[HSE06] Cr on W's site beside O on Se's site in free-standing monolayer 2H-WSe2 (remark: such sites, shapes and spins missed their lab check): distance from the Cr atom to its nearest neighbour, O (charge +1) = 2.03 Å, Bader charge of the Cr atom (charge +1) = 1.20 e, distance from the O atom to its nearest neighbour, W (charge +1) = 2.01 Å, Bader charge of the O atom (charge +1) = -1.16 e